Formula  Symmetry  Case  Functional  Result  experiment
monoclinic NiNb₄Zr₄  C2/m, No. 12  -  isotropic Eliashberg theory in PBEsol  superconducting critical temperature Tc from the isotropic Eliashberg equations 12.0 K  -
cubic SnAgMg  F4̄3m, No. 216  spin-orbit: if heavy  Eliashberg theory (on r2SCAN's linear response, with PBEsol's spin-orbit correction)  superconducting critical temperature Tc from the isotropic Eliashberg equations 0.0 K; r2SCAN superconducting critical temperature from the anisotropic Eliashberg equations with any spin–orbit coupling (SOC) correction applied 0.0 K; EPC constant λ 0.33; ω_log (r2SCAN, with any SOC correction) 12.0 meV; electronic heat capacity coefficient calculated with r2SCAN, after any correction for spin-orbit interaction 3.21 mJ/(mol K²); λ × mean-squared phonon energy from r2SCAN (SOC correction included, if any) 80 meV²  -
hexagonal InTi₂O  P6₃/mmc, No. 194  spin-orbit: if heavy  isotropic Eliashberg theory in r2SCAN  superconducting critical temperature Tc from the isotropic Eliashberg equations 14.0 K  -
hexagonal Mg₃B₅C  P6̄m2, No. 187  spin-orbit: if heavy  isotropic Eliashberg theory in r2SCAN  superconducting critical temperature Tc from the isotropic Eliashberg equations 5.0 K  -
ScTiNi2  P4/mmm  spin-orbit: if heavy  isotropic Eliashberg theory in r2SCAN  superconducting critical temperature Tc from the isotropic Eliashberg equations 3.9 K  -
tetragonal Pb₂InLi  P4/mmm, No. 123  spin-orbit: if heavy  Eliashberg theory (on r2SCAN's linear response, with PBEsol's spin-orbit correction)  superconducting critical temperature Tc from the isotropic Eliashberg equations 5.5 K; r2SCAN superconducting critical temperature from the anisotropic Eliashberg equations with any spin–orbit coupling (SOC) correction applied 5.6 K; EPC constant λ 1.29; ω_log (r2SCAN, with any SOC correction) 5.3 meV; electronic heat capacity coefficient calculated with r2SCAN, after any correction for spin-orbit interaction 9.23 mJ/(mol K²); r2SCAN London penetration depth λL in the clean limit, including any SOC correction 48 nm  -
tetragonal InNb₂Ta₂  I4/mmm, No. 139  -  isotropic Eliashberg theory in r2SCAN  superconducting critical temperature Tc from the isotropic Eliashberg equations 1.9 K  -
hexagonal Pb₂PtZr₆  P6̄2m, No. 189  -  isotropic Eliashberg theory in r2SCAN  superconducting critical temperature Tc from the isotropic Eliashberg equations 1.1 K  -
cubic Cu₃MgH  Pm3̄m, No. 221  -  isotropic Eliashberg theory in PBEsol  superconducting critical temperature Tc from the isotropic Eliashberg equations 14.8 K  -
hexagonal Zr₃GeN₂  P6₃/mmc, No. 194  -  isotropic Eliashberg theory in r2SCAN  superconducting critical temperature Tc from the isotropic Eliashberg equations 2.9 K  -
rock-salt TiC  Fm-3m  -  isotropic Eliashberg theory in r2SCAN  superconducting critical temperature Tc from the isotropic Eliashberg equations 0.0 K  superconducting temperature 1.1 K (half of normal resistance lost)
hexagonal RuNbSi  P6̄2m, No. 189  -  isotropic Eliashberg theory in r2SCAN  superconducting critical temperature Tc from the isotropic Eliashberg equations 14.9 K  RuNbSi (TiFeSi type, oI36, Ima2): superconducting temperature 2.65 K
TiTa3  R3m  spin-orbit: if heavy  Eliashberg theory (on r2SCAN's linear response, with PBEsol's spin-orbit correction)  superconducting critical temperature Tc from the isotropic Eliashberg equations 11.8 K; r2SCAN superconducting critical temperature from the anisotropic Eliashberg equations with any spin–orbit coupling (SOC) correction applied 11.9 K; EPC constant λ 1.19; ω_log (r2SCAN, with any SOC correction) 12.6 meV; electronic heat capacity coefficient calculated with r2SCAN, after any correction for spin-orbit interaction 28.09 mJ/(mol K²); r2SCAN London penetration depth λL in the clean limit, including any SOC correction 75 nm  -
hexagonal Zr₅Ge₃  P6₃/mcm, No. 193  -  isotropic Eliashberg theory in r2SCAN  superconducting critical temperature Tc from the isotropic Eliashberg equations 0.0 K  -
stumpflite (PtSb)  -  spin-orbit: if heavy  Eliashberg theory (on r2SCAN's linear response, with PBEsol's spin-orbit correction)  superconducting critical temperature Tc from the isotropic Eliashberg equations 2.0 K; r2SCAN superconducting critical temperature from the anisotropic Eliashberg equations with any spin–orbit coupling (SOC) correction applied 2.5 K; EPC constant λ 0.68; ω_log (r2SCAN, with any SOC correction) 8.1 meV; electronic heat capacity coefficient calculated with r2SCAN, after any correction for spin-orbit interaction 3.68 mJ/(mol K²); r2SCAN London penetration depth λL in the clean limit, including any SOC correction 42 nm  superconducting temperature 2.1 K (B8_1)
Heusler ZnNi₂Ge  -  spin-orbit: if heavy  isotropic Eliashberg theory in r2SCAN  superconducting critical temperature Tc from the isotropic Eliashberg equations 1.8 K  -